First-principles data

1. Al3AgSc3Ge2 [P-62m], (10-10) facet, 17.5 Å thick layer: BLYP electronic DOS in a window of about ±0.2 eV centered on the Fermi energy 0.545 states/eV per atom
2. CoZr6Se2 [P31m], neutral Zr monovacancy (14-fold site), relative to the pure elements, supercell of 27 atoms: DFT-r2SCAN ΔE_f 2.52 eV
3. Fe6ZrGe6 [P6/mmm], neutral Ge monovacancy (site 2 of 3), relative to the pure elements, supercell of 39 atoms: DFT-r2SCAN (remark: not the ground state; doubtful: it includes the strain energy of another functional's geometry) ΔE_f 1.35 eV
4. A15 IrTi3: SCAN+rVV10 electronic DOS in a window of about ±0.4 eV centered on the Fermi energy 1.239 states/eV per atom
5. YCuF6 [R-3], Cd substituting for Cu, 1 in 4: PBEsol+DMFT maximum PM-phase persistent d-shell moment 1.767 μ_B, maximum instantaneous local moment of a d shell 1.820 μ_B
6. Ce2LiO3H [Immm], (100) facet, 3.4 Å thick layer: BEEF-vdW magnetic moment 0.27 Bohr magnetons per atom
7. YHBrI, neutral H monovacancy in a sheet, supercell of 36 atoms: r2SCAN+rVV10 (remark: doubtful) VBM depth below vacuum 4.27 eV
8. Al3PtCo2 [P4/mmm]: mBEEF (remark: doubtful: it includes the strain energy of another functional's geometry) E_f -0.83 eV/atom